Computed values

hybrid DFT (HSE06) predicts that AlBiO3 in C2/m, no. 12 (biaxially strained by +1% in the (001) plane) has a calculated E_g (direct) of 4.348 eV, an E_strain of 1.303 meV per atom and a mean in-plane normal stress in the tension-positive convention of 1.732 GPa. DSH predicts that Ba3Sr4O7 in Immm has a calculated E_g (direct) of 5.373 eV. r²SCANh+SOC predicts that Pb4Ta2O9 in P6_3/m, no. 176 has a calculated E_g (direct) of 3.494 eV. hybrid DFT (HSE06) predicts that HgZn2CdSSe3 in Cm, no. 8 (biaxially strained by -1.5% in the (001) plane) has a calculated E_g (direct) of 1.294 eV, an E_strain of 2.788 meV per atom and a mean in-plane normal stress in the tension-positive convention of -1.196 GPa. hybrid DFT (HSE06) gives Pb3Hg2ZnS6 in P3m1, no. 156 a calculated E_g (direct) of 1.285 eV. hybrid DFT (HSE06) predicts that Ba2ZnWO6 in Fm-3m has a calculated E_g (direct) of 4.367 eV. HISS+SOC gives BaMg2N2 in P-3m1, no. 164 a calculated E_g (direct) of 2.733 eV. hybrid DFT (HSE06) gives CaHg2Zn2Se5 in I-4m2 a calculated E_g (direct) of 1.448 eV.